ThSe2Cl2 [C2/m, #12] was studied in r2SCAN+rVV10, where its effective mass of holes at an angle of 2° to [101] equals 0.60 m_0 and its effective mass of holes at an angle of 3° to [10−1] equals 1.7 m_0.